WC run on Pb2SSe (P4/nmm), (100) surface, 8.6 Å film finished: ionization potential = 4.42 eV
GGA-PBE run on monoclinic BaSeS (Cc, No. 9) finished: bulk modulus = 33 GPa
GGA-PBEsol run on CsCl-type AlIr, (1 1 0) facet, 4.2 Å thick finished: surface energy = 2.41 J/m²
GGA-PBEsol run on Ni3RuGeSi (Pmn21) finished: density = 8.954 g/cm³, mean distance to the nearest neighbour = 2.327 Å, lattice constant a = 3.707 Å, lattice constant b = 5.255 Å, lattice constant c = 7.194 Å, mean distance from Ni to its 13 nearest neighbours = 2.601 Å
LDA run on monoclinic tungsten chromium oxide WCrO6 (Pm, No. 6) (remark: doubtful) finished: calculated band gap = 0.96 eV
GGA-PBEsol run on monoclinic Hf4AuZn intermetallic (C2/m, No. 12), (1 0 0) facet, 17.0 Å thick finished: work function = 4.11 eV
GGA-PBE run on A15 CoV3, nickel dopant on a cobalt site (Ni(Co)), 1 in every 8 substituted finished: density of states within about 0.4 eV of the Fermi level = 1.060 states/eV per atom
GGA-PBEsol run on tetragonal RuNiAl2 intermetallic (P4/mmm, No. 123), copper dopant on a ruthenium site (CuRu), 1 in every 8 substituted finished: density of states within about 0.4 eV of the Fermi level = 0.374 states/eV per atom
PBEsol+U run on vanadium oxide VO2, film, in (100) orientation,, slab thickness of about 9 Å finished: density of states within about 0.2 eV of the Fermi level = 0.247 states/eV per atom, spin polarisation near the Fermi level = 100 %, largest spin moment on one atom = 1.432 μB
r²SCAN run on tetragonal ordered Ga0.8Al0.2P0.4As0.6 (I-4m2, No. 119), (1 0 0) facet, 5.9 Å thick finished: surface energy = 0.86 J/m²
GGA-PBE run on cubic Ga3BAs4 (P-43m, No. 215) finished: birefringence (extraordinary less ordinary index) = 0.000
GGA-PBE run on cubic Laves phase Fe2Hf, neutral interstitial oxygen (O(i)), 24-atom supercell finished: largest shift of a host atom = 0.296 Å
HSE03 run on ZrTiS4 (P-3m1), neutral Zr-on-Ti antisite, 24-atom cell finished: calculated widest gap near the Fermi level = 0.853 eV, calculated gap between filled and empty levels = 0.853 eV
LDA run on AlB2-type NbB2 (P6/mmm, No. 191), molybdenum dopant on a niobium site (MoNb), 1 in every 8 substituted finished: density of states within about 0.4 eV of the Fermi level = 0.336 states/eV per atom
PBE+D3(BJ) run on FeVS2Te2 (Cm) finished: volume = 18.9 Å³ per atom
PBE+D3(BJ) run on 1T-SnSe2 (P-3m1, No. 164), isolated sheet, layer count 5 finished: mean distance to the nearest neighbour = 2.730 Å, height between the outermost atoms = 27.24 Å, mean spacing of the layers = 6.014 Å
LDA run on cadmium oxide CdO, film, in (110) orientation,, slab thickness of about 14 Å finished: electron affinity = 5.78 eV
r²SCAN run on rhombohedral InB3P2Sb2 (R3m, No. 160), (11-20) facet, 3.7 Å thick finished: surface energy = 0.52 J/m²
PBEsol+D3 run on 4H-ZnS, (10-10) facet, 16.7 Å thick finished: calculated band gap = 1.74 eV [experimental value: bulk ZnS (4H, P63mc): band gap 3.85 eV]
r²SCAN run on rhombohedral ordered In0.5Ga0.5P (R-3m, No. 166), (11-20) facet, 7.5 Å thick finished: work function = 4.92 eV
GGA-PBEsol run on orthorhombic Co2Pd intermetallic (Immm, No. 71), (0 0 1) facet, 15.8 Å thick finished: mean distance to the nearest neighbour = 2.474 Å, distance between the film's outermost nuclei = 14.21 Å, shortest distance between two atoms = 2.456 Å
LDA run on monoclinic ordered WS1.5Se0.5 (P2/m, No. 10), isolated sheet, layer number N = 1 (remark: doubtful) finished: ionization potential = 5.58 eV
GGA-PBEsol run on rhombohedral MgCaGe2Si2 (R3m, No. 160) finished: lattice constant a = 3.840 Å, lattice constant c = 29.55 Å, density = 3.509 g/cm³, mean distance to the nearest neighbour = 2.601 Å, shortest distance between two atoms = 2.428 Å
PBE+D3(BJ) run on NbWSe4 (Pmmn), sheet, 2 layers finished: cleavage energy = 0.63 J/m²